Calculated properties

1. copper dialuminide (I4/mcm), vacancy-mediated migration of Ir, starting from Ir on Al's site and a vacancy of Al, whose lowest pair has Ir moved to Cu's site, rich limits set by the pure elements or spontaneous vacancies, ignoring other compounds: PBEsol on r2SCAN geometries (remark: the same calculation in r2SCAN missed its lab check; a lower, disordered structure isn't counted; diffusion in real samples may be far faster) Q with thermal equilibrium vacancies (Cu-rich limit) 2.03 eV, Q with thermal equilibrium vacancies (Al-rich limit) 2.29 eV
2. the reaction Ir(acac)(CO)2* → Ir(acac)(CO)* + CO* on Ir(111) precovered with 2.5 acac per nm², 1.61 nm² cell, acac: acetylacetonate: harmonic transition-state theory on RPBE//rev-vdW-DF2 (remark: may be too fast, as any rise to the separated fragments isn't counted) log10 of the probability of reaction per impinging gas molecule at 300 °C, provided the layer does not block it -20.3
3. non-crystalline Ta3N5, reaction Ta-N + NH3 → Ta-NH2 + H-N of one molecule with one Ta-N bond, at one 2.08 Å bond picked as typical, with the attacked Ta bonded to 6 N, and the leaving N to 4 Ta at angles of 99°, 103° and 110° to the bond: PBE0-D3(BJ) on r2SCAN+rVV10 geometries (remark: the same calculation in r2SCAN+rVV10 missed its lab check on reaction energies; a learned potential made the glass; other bonds change too; the search is unsure in glasses with a metal; the molecule splits at another bond first; the attacked bond doesn't fully break; the search may have missed a lower form) reaction energy relative to the gas-phase molecule and the pristine glass (negative = exothermic) 1.19 eV
4. initially clean, siloxane-terminated α-quartz SiO2(0001) with 3.5 O/nm² replaced by Cl (2 Cl per O), reaction O(surface) + 2 HCl(g) → 2 Cl(surface) + H2O(g), 1.44 nm² cell: rev-vdW-DF2//r2SCAN+rVV10 (remark: not checked against measurements; a rebuilt layer, which a real surface needn't reach) mean ΔE_rxn from zero up to this coverage -0.51 eV